DFT results

Crystal	Space group	System	Theory	Remark	Result
the aqueous cleavage of the Si-N bond of Si(NHSiH3)(NH2)2-NH2 (a cluster model of silicon nitride) by water	-	3 further explicit waters, in pure water, associative path	ωB97M-V/SMD//B3LYP-D4	this method missed its lab check	ΔE_elec of INT2 (adduct) vs. separated reactants -74.4 kJ mol⁻¹; E_el(TS2, Si–N cleavage) − E_el(separated reactants) -48.3 kJ mol⁻¹
monoclinic HfO2	P21/c	N on O's site next to Sn on Hf's site, charge 0, spin 1/2, on the O site with 3 Hf at a mean 2.08 Å, about C1 symmetry, nucleus: Hf with 6 O at 2.04 to 2.25 Å and 1 N at 2.19 Å, 2.19 Å from the atom with the most spin	DD-PBE0 on HSE06 geometries	this charge is never the stable one; the isotropic part lacks core polarization	¹⁷⁷Hf Fermi contact hyperfine interaction -21.9 MHz; ¹⁷⁷Hf anisotropic hyperfine parameter b (A∥ = a + 2b) -0.76 MHz
ruthenium aluminide	Pm3̄m	C-N pair (interstitial C and interstitial N), CsCl-type, supercell with 108 lattice sites	r2SCAN meta-GGA	not checked against measurements	maximum binding energy among the configurations examined (attraction positive) 0.000 eV
α-aluminium oxide	-	(Ga_{Al}–Y_{Al}) defect complex, charge -1, spin 1/2, about C1 symmetry, nucleus: Ga with 4 O at 1.88 to 2.23 Å, part of the defect and with the most spin	DD-PBE0 on HSE06 geometries	this charge is never the stable one; the isotropic part lacks core polarization	⁶⁹Ga isotropic hyperfine coupling 7309 MHz; axial hyperfine coupling constant b of ⁶⁹Ga (with A∥ = a + 2b) 41.2 MHz
O vacancy with added S near the amorphous SiO₂/amorphous InGaZnO₄ interface	-	z = 6.4 Å into amorphous InGaZnO₄, with z = 0 at interface 1	HSE06 hybrid DFT	one site in one model; this method missed its lab check	isotropic S-33 hyperfine coupling constant of the atom with the largest spin density, charge state +5 12.8 MHz
amorphous In-Ga-Zn-O (In:Ga:Zn = 1:3:2)	-	Ga atom (neighbours O at 1.83, 1.86 and 1.96 Å; H at 1.56 Å; nearest metal Ga at 2.90 Å; 1.56 Å from the defect) at an O vacancy holding two H (charge +2; as one H on metal and a hydroxyl; the missing O was bonded to 2 Ga and 2 Zn; nearest metals Zn at 1.5 Å, Ga at 1.9 Å, Zn at 2.2 Å, Ga at 2.3 Å and Ga at 3.3 Å)	HSE06 on r²SCAN geometries	such values missed their lab check; a learned potential made the glass	nuclear quadrupole coupling constant C_Q of ⁷¹Ga 27.7 MHz; EFG tensor asymmetry 0.40
rutile-type TiO₂ with 1 substitutional Ga on the Ti sublattice and 1 interstitial Li per 16-formula-unit cell	-	most stable configuration found, fully relaxed cell, monoclinic Cm, parent rutile axes with a ≤ b, monodomain, constant strain, T = 0 K	r²SCAN+rVV10 with PBEsol's Born charges and ε∞	this method missed its lab check; the rutile cell can't hold a distortion that may lower it; undoped rutile TiO2 comes out much too soft	mean zero-frequency dielectric permittivity ε(0) 107; ε_s along a 87.9; b-axis static k value 92.2; c-axis static dielectric constant 139
molybdenum	Im3̄m	cleavage through a sheet of interstitial C in the (100) plane, 2.52 C atoms/nm² (1 per 4 primitive surface cells), charge-neutral supercell, cleaved between atomic layers 1.58 Å apart	r2SCAN meta-GGA	r2SCAN probably overstates the clean faces' magnetism	cohesive stress at a rigid separation of 0.25 Å 31.2 GPa; cohesive stress at a rigid separation of 0.45 Å 39.1 GPa; cohesive stress at a rigid separation of 0.58 Å 40.1 GPa; cohesive stress at a rigid separation of 0.65 Å 39.8 GPa; cohesive stress at a rigid separation of 0.9 Å 36.0 GPa; cohesive stress at a rigid separation of 1.4 Å 25.4 GPa
4H-silicon carbide	-	(As_{Si}–C_{Si}) defect complex, 4H polytype, charge +1, on the Si site with 4 C at 1.88 to 1.89 Å, atom: C with 4 C at 1.67 to 1.68 Å, part of the defect	r2SCAN meta-GGA	-	ground-state partial charge on carbon from Bader analysis 0.10 e
(101) surface of α-cristobalite SiO₂ with 4.9 Q³ silanols/nm²	-	band of the O-H stretch of weakly hydrogen-bonded OH bonded to Si (the higher in wavenumber of 2 such; 2 modes per cell) at the reacting site before the step O-H* + Mo(NMe2)4 → O-Mo(NMe2)3* + HNMe2, 1.6 nm² per periodic cell	r²SCAN+rVV10	such values missed their lab check in r2SCAN+rVV10	intensity-weighted mean harmonic frequency 3773 cm-1; ν̃_harm with H replaced by ²H 2748 cm-1
B/GaN(101̄0) (single adatom, bare surface)	-	-	r²SCAN+rVV10	not checked against measurements; the adatom is metastable, as it's lower once it enters or rearranges the surface	adsorption energy relative to the free atom (negative = bound) -4.905 eV
AlN(0001) with H background coverage around the reaction site	-	reaction OH* + H* → O* + H2(g) (elimination from an adsorbed fragment; the group's H leaves with the other site's H, and its O atom bonds to that site) at two neighbouring top atoms (Al-OH and Al-H), H on 3 of every 4 surface atoms, 1.00 nm² slab cell	ωB97M-V//r²SCAN+rVV10	not checked against measurements; the surface rearranged as it relaxed	desorption energy E_des (gaseous product) 0.18 eV
wurtzite zinc(II) oxide	P6₃mc	(Li_{Zn}–Na_{Zn}) defect complex, most stable configuration of each charge state	DD-r²SCAN	not checked against measurements	lowest eigenvalue of the elastic dipole tensor in charge state -1, with the Fermi level at the VBM (positive for lattice expansion) 2.4 eV; middle eigenvalue of the elastic dipole tensor, charge state -1, E_F at the valence band maximum (positive for lattice expansion) 3.3 eV; largest principal value of the elastic dipole tensor in charge state -1 with the Fermi level at the VBM (positive for lattice expansion) 3.7 eV
amorphous Si2N2O with 1.7 NH2, 3.4 OH and 3.4 NH per nm²	-	etch step (*NH)(*O)Si(OH)2 + H2O(g) + H2O(g) → (*O)Si(OH)3 + *NH2 + H2O(g) (H2O breaking the Si-N back bond, with a second H2O as the proton's relay; once the site has reacted with 1 H2O), at the Si that starts bonded to O at 1.62, O at 1.63, O at 1.66 and N at 1.71 Å, whose 1.71 Å bond breaks, 1.18 nm² cell	r²SCAN+rVV10	not checked against measurements; its edge-sharing tetrahedra may be unusually reactive; one patch of a glass that a learned potential made; one site of one small amorphous model; the surface is metastable, as it has a lower form	overall reaction energy (isolated reactants to isolated products) 0.68 eV; reaction energy from separated reactants to adsorbed products 0.05 eV; desorption energy E_des of the volatile product 0.63 eV
ZrSiO4	I41/amd	Al on Si's site next to F on O's site, in its lowest form at each charge	HSEsol	the supercell may bias an open shell's anisotropy; not checked against measurements	formation energy shift per percent of tensile biaxial (001) strain, q = -1, at E_F = E_V -128 meV/%; dE_f/dε for uniaxial stress ∥ [100] (ε > 0 in tension, q = -1, E_F = E_VBM, min. over orientations) -79 meV/%; max ∂E_form/∂ε for [100] uniaxial stress, tension positive, maximum taken over orientations, charge state q = -1, ε_F = VBM -43 meV/%
CoSi	P213	I trapped at a vacancy of Si, I next to 7 Co and 6 Si	PBEsol on rescaled r²SCAN geometries	not checked against measurements; the small cell strains the interstitial, raising its energy	ZPE-uncorrected E_bind(I_i–vacancy) with attraction taken as positive 8.63 eV; I–vacancy binding energy (relative to interstitial I, positive for attraction, with r2SCAN ZPE correction) 8.62 eV